DFT results

Formula & Case & Method & Remark & Result \\
\hline
Ga dangling bond back-bonded to three N atoms near the interface of SiO2 on the polar faces of Al0.25Ga0.75N & 0.6 Å into the Al0.25Ga0.75N from interface 1, the metal face, (0001), of Al0.25Ga0.75N against SiO2, total charge 0, reaction: Ga-H → bare Ga + H on a nearby anion & RPBE & one path at one site in one model; no saddle lies above both ends; not checked against measurements & forward barrier 1.90 eV \\
a Si dangling bond (backed by three C) near the interface of nitrided SiO2 on the polar faces of 4H-SiC & 0.7 Å into the 4H-SiC from interface 1, the Si face, (0001), of 4H-SiC against nitrided SiO2, total charge 0, reaction: Si• + HCl → Si-Cl + H & DFT-HSE06 & one path at one site in one model; not checked against measurements & forward barrier 0.25 eV; reverse barrier 0.60 eV; reaction energy (final less initial state) -0.35 eV \\